Calculated properties

LaNaO$_6$Zr$_2$ (Pmm2) (P = 3 GPa) was studied in DFT (PBE) (remark: doubtful), where its hole mass (harmonic mean over directions) equals 1.868 m_e.
AlBa$_2$O$_6$Ta (P4/mmm) was studied in DFT (PBEsol) (remark: doubtful), where its hole mass (harmonic mean over directions) equals 1.450 m_e.
In the lab, unstrained Cl2Ni (CdCl2 type, R-3m) shows an ordered moment of 2.11 μB (for Ni). Within r²SCAN+rVV10, CdCl2-type Cl$_2$Ni (R$\bar{3}$m) (under biaxial strain of -3% in the (0001) plane) is found to have a hole mass (harmonic mean over directions) of 1.081 m_e, a largest spin moment on one atom of 1.547 μB, an energy relative to the unstrained cell of 16.28 meV/atom and a mean in-plane stress, positive in tension of -4.393 GPa.
Br$_3$Cs$_2$I$_3$Pb$_2$ (Cmmm) was studied in DFT (PBE), where its hole mass (harmonic mean over directions) equals 0.151 m_e.
Within WC, GeHfN$_8$Si$_3$Sn (Pm) (P = 3 GPa) (remark: doubtful) is found to have a hole mass (harmonic mean over directions) of 1.503 m_e.
As$_4$B$_2$Ba$_3$ (P2$_1$2$_1$2$_1$) (P = 2 GPa) was studied in DFT (r2SCAN), where its hole mass (harmonic mean over directions) equals 1.734 m_e.
CLiSe$_2$ (P2$_1$/c) was studied in DFT (PBEsol), where its hole mass (harmonic mean over directions) equals 0.823 m_e.
Within DFT (PBE), ordered Ba$_{0.75}$Sr$_{0.25}$O (Pm$\bar{3}$m) (+4.5% [001] uniaxial strain) is found to have a hole mass (harmonic mean over directions) of 0.955 m_e and a uniaxial stress, positive in tension of 3.391 GPa.
Within DFT-LDA, MoS$_5$Se$_3$W$_3$ (Pm) (P = 8 GPa) is found to have a hole mass (harmonic mean over directions) of 0.620 m_e.
Within DFT (PBEsol), CsZnCl3 (R-3m) (remark: doubtful) is found to have a hole mass (harmonic mean over directions) of 1.166 m_e.
Within AM05, RuFe3C4 (R3) (-2.25% biaxial strain in the (11-20) plane, other dimensions held) (remark: doubtful: the gap is so narrow that the bands may be inverted) is found to have a hole mass (harmonic mean over directions) of 2.483 m_e.
Ge$_3$HfO$_9$Sn$_2$ (P4mm) (constrained to the Ge$_3$HfTi$_2$O$_9$ lattice) was studied in DFT (r2SCAN), where its hole mass (harmonic mean over directions) equals 0.877 m_e.
Zn4GeSiO8 (I-4) (+1% uniaxial strain along [110]) was studied in DFT (PBE) (remark: doubtful), where its hole mass (harmonic mean over directions) equals 3.394 m_e.
WSTe (R3m) (at 1 GPa) was studied in TASK, where its hole mass (harmonic mean over directions) equals 0.657 m_e.
Pb3Hf2ZrO9 (P4/mmm) was studied in DFT (PBE) (remark: doubtful), where its hole mass (harmonic mean over directions) equals 1.737 m_e.
Within PBE+D4, Al$_2$GaN$_3$ (P6$_3$mc) (under +1.8% shear between [1$\bar{1}$00] and [0001]) is found to have a hole mass (harmonic mean over directions) of 0.792 m_e.
BaHf$_4$O$_{12}$PbSr$_2$ (I4/mmm) was studied in DFT (PBE) (remark: doubtful), where its hole mass (harmonic mean over directions) equals 1.433 m_e.
Within DFT (PBE), ordered Cd$_{0.2}$Zn$_{0.8}$Te (I$\bar{4}$m2) (+0.5% [001] uniaxial strain) is found to have a hole mass (harmonic mean over directions) of 0.192 m_e.
CdHgO$_7$V$_2$ (C2) was studied in DFT-LDA, where its hole mass (harmonic mean over directions) equals 1.697 m_e.
Within DFT (PBEsol), N$_2$OTi$_2$ (Cmc2$_1$) (remark: doubtful) is found to have a hole mass (harmonic mean over directions) of 1.776 m_e.
Within DFT (PBE), BaHf$_2$O$_6$Pb (Pmm2) (remark: doubtful) is found to have a hole mass (harmonic mean over directions) of 1.593 m_e.
GeSi4 (C2/m) (+2% uniaxial strain along [010]) was studied in DFT (PBE), where its hole mass (harmonic mean over directions) equals 0.211 m_e, its energy relative to the unstrained cell equals 3.798 meV/atom and its uniaxial stress, positive in tension equals 2.899 GPa.
defect chalcopyrite Al$_2$CdTe$_4$ (I$\bar{4}$) (under biaxial strain of -3% in the (001) plane) was studied in RPBE+D3, where its hole mass (harmonic mean over directions) equals 0.281 m_e.
LiOSSb (R3m) was studied in DFT (r2SCAN), where its hole mass (harmonic mean over directions) equals 0.681 m_e.